First-principles data

## ordered Hf1.5Zr0.5NS in P3m1
LAK results
remark: doubtful: it includes the strain energy of another functional's geometry
formation energy: -1.6 eV per atom

## Cs2AsOF5 in I4mm
vdW-DF-cx results
computed band gap: 2.8 eV

## BeTe (beryllium telluride) in F-43m, -2.25% [110] uniaxial strain
TASK results
computed band gap: 2.9 eV
experimental value: unstrained BeTe (F-43m): band gap = 2.8 eV

## Y3AgO6 in P2/m
PBEsol results
computed smallest direct gap: 1.091 eV

## NbZr2CN2 in I4mm
PBEsol results
remark: without LO-TO splitting
highest zone-center phonon frequency: 602 cm⁻¹

## Y2Ge2O7 (yttrium pyrogermanate) in C2/m
HSE06 results
computed band gap: 5.9 eV

## Pb4CdTe5 in Immm
PET-OMat-S (machine-learned potential) results
lowest optical phonon at the zone centre (negative if imaginary): -45.65 cm⁻¹

## ordered Hg0.25Zn0.75S0.25Te0.75 in R3m
PBEsol results
volume: 27 Å³ per atom

## Cu2CdGeTe4 in I-42m, at 2 GPa
HSE06 results
computed smallest direct gap: 0.858 eV

## CaTlInCl4 in Cm
optPBE-vdW results
volume: 30 Å³ per atom

## ZrTiPt2Cu2In2 in P-4m2
LDA results
remark: doubtful: it includes the strain energy of another functional's geometry
formation energy: -0.5 eV per atom

## HfZrVN2 in R3m
r²SCAN+SOC results
volume: 13 Å³ per atom